Calculated properties

At the r2SCAN meta-GGA level, CoPd2Al3 (110) [P4/mmm] (8.2 Å film) shows a N(E) within ~0.2 eV of EF of 0.309 states/eV per atom, a spin polarisation of the electronic states near the Fermi level of -11.47 % and a largest single-site spin moment (m_max) of 1.252 μB.
At the BEEF-vdW level, Ga3AlP2Sb2 (11-20) [R3m] (6.1 Å film) (remark: doubtful: it includes the strain energy of another functional's geometry) shows an E_surf of 0.55 J/m².
At the HISS level, a film with its surfaces parallel to the (100) planes of TiMo2Al2 (about 10 Å thick (on the ordered crystal's own axes)) shows a vacuum work function of 4.16 eV.
At the DFT (PBEsol) level, a neutral Ni vacancy (site 1 of 3) in Fe3Co4Ni5 [P2/m] (24-atom cell) shows a mean radial displacement of the defect's first coordination shell (positive outward) of -0.029 Å and a maximum host-atom displacement of 0.049 Å.
According to r2SCAN meta-GGA, a neutral Cu interstitial in CuZnCr4S8 [I-4m2] (28-atom cell) has a N(E) within ~0.4 eV of EF of 0.246 states/eV per atom, a spin polarisation of the electronic states near the Fermi level of 75.11 %, a total spin magnetic moment of the cell of 23.02 μB and a largest single-site spin moment (m_max) of 2.851 μB.
According to HSE06 hybrid DFT, a Cl-on-S substitution (site 1 of 2) in Cd4S3Se [P-4m2] (1 in 12) has a computed largest eigenvalue gap in the neighborhood of the Fermi level of 1.729 eV and a computed gap between the highest occupied and lowest unoccupied levels of 0.000 eV.
At the r2SCAN+D3(BJ) level, a sheet of Sn2PtS6 [C2/m] (2 layers) shows a cleavage energy of 0.33 J/m².
According to SevenNet-0 (machine-learned potential), Nb3Mo3Pt2 [R32] has a cell volume per atom of 16.7 Å^3/atom.
According to PET-OMAD-S (machine-learned potential), Pb substituting for Sn in SnGe2As4 [P-42m] (1 in 4) has a substitution energy of 0.61 eV.
At the GW (G0W0@r2SCAN) level, Zn2SnGeW2O12 [P-3] shows a computed energy band gap of 3.89 eV.
According to mBEEF, Br substituting for O (1-fold site) in BaTiV2O8 [P-3m1] (1 in 24) (remark: doubtful: the run may have ended in a false, metastable or unconverged electronic or spin state) has a largest single-site spin moment (m_max) of 0.711 μB.
At the HSE06 hybrid DFT level, a neutral Pd vacancy (6-fold site) in Sr3Pd7Si2 [C2/m] (36-atom cell) shows a N(E) within ~0.4 eV of EF of 0.339 states/eV per atom.
According to MACE-MPA-0 (machine-learned potential), a Cl-on-O substitution (site 2 of 5) in LuScHfO5 [Cmc21] (1 in 20) has a substitution energy of 4.11 eV.
According to MACE-MPA-0 (machine-learned potential), Zr6CoIn2 [P-62m] has a bulk modulus B of 102 GPa.
According to DFT (PBEsol), FrAgSnCl2F4 [C2] has a mean high-frequency relative permittivity of 2.471 and a polarization-averaged long-wavelength refractive index of 1.572.
According to LAK, a neutral Fe-on-Ti antisite defect (13-fold site) in Ti3Fe2Al [P4/mmm] (24-atom cell) has a N(E) within ~0.4 eV of EF of 0.633 states/eV per atom, a spin polarisation of the electronic states near the Fermi level of -0.29 %, a total spin magnetic moment of the cell of 7.625 μB and a largest single-site spin moment (m_max) of 2.952 μB.
According to DFT (PBEsol), a neutral Ge vacancy (site 3 of 3) in SnGe7 [R3] (32-atom cell) has a N(E) within ~0.4 eV of EF of 0.271 states/eV per atom.
According to DFT-LDA, the (10-10) surface of MgCN2 [R-3m] (5.6 Å film) (remark: doubtful: the cells may differ in a second way, such as a distortion that only some of them made, so their differences needn't come from the stated change) has a conduction band minimum below the vacuum level of 4.53 eV.
According to BEEF-vdW, TiNi3Zn2 (10-10) [P-3m1] (7.1 Å film) has a vacuum work function of 4.21 eV.
According to WC, a neutral La vacancy in LaRu2Ga3 [P6/mmm] (36-atom cell, from the pure elements) (remark: doubtful: it includes the strain energy of another functional's geometry) has an E_f of 3.88 eV.
According to r2SCAN+SOC, Y5ScAl4 [P4/mmm] has a N(E) within ~0.2 eV of EF of 0.640 states/eV per atom.
At the HSE06 hybrid DFT level, a neutral Se-on-Be antisite defect (site 2 of 2) in Be3ZnS2Se2 [Cmm2] (32-atom cell) shows a computed largest eigenvalue gap in the neighborhood of the Fermi level of 2.024 eV and a computed gap between the highest occupied and lowest unoccupied levels of 2.024 eV.
According to rVV10, CrAg3S4 [I-42m] has a N(E) within ~0.4 eV of EF of 0.366 states/eV per atom, a spin polarisation of the electronic states near the Fermi level of 68.47 % and a largest single-site spin moment (m_max) of 1.204 μB.
According to HSE06 hybrid DFT, Fe3Co2 (001) [I4/mmm] (14.1 Å film) has a net spin moment of 2.67 μ_B/atom.
At the DFT (PBEsol) level, a neutral Li interstitial in Li2MnTeO6 [C2] (30-atom cell) shows a total spin magnetic moment of the cell of 8 μB and a largest single-site spin moment (m_max) of 2.321 μB.
At the BEEF-vdW level, a Ni-on-Ru substitution (next to 7 Al, 6 Ru and 1 Ta) in TaRu6Al5 [C2/m] (1 in 18) shows a N(E) within ~0.4 eV of EF of 0.591 states/eV per atom.
At the AM05 level, a Cd-on-In substitution (next to 2 As and 2 P) in In2Ga4P3As3 [P1] (1 in 4) (remark: doubtful: it includes the strain energy of another functional's geometry) shows a substitution energy of 0.63 eV.
According to PET-OMat-S (machine-learned potential), Fe4RhPd4 [I4/mmm] has an isotropic shear modulus μ (Hill approximation) of 57.55 GPa, a Hill-averaged Young's modulus of 153.7 GPa, an elastic stiffness c11 of 250.6 GPa, an elastic stiffness c12 of 100.1 GPa, an elastic stiffness c13 of 127.4 GPa and an elastic stiffness c33 of 193.5 GPa.
According to r2SCAN+D3(BJ), a Se-on-S substitution (site 6 of 8) in Hf2ZrTaS8 [Cm] (1 in 16) has a N(E) within ~0.4 eV of EF of 0.277 states/eV per atom.
According to PBEsol+D3(BJ), BaZnIn3 (100) [I4mm] (4.7 Å film) (remark: doubtful: it includes the strain energy of another functional's geometry) has an E_surf of 0.98 J/m².
According to HSEsol, HfIrIn (10-10) [P-62m] (8.8 Å film) has a vacuum work function of 4.24 eV.
According to r2SCAN meta-GGA, Gd2Ni8SiGe [Immm] has a formation energy of -0.51 eV/atom.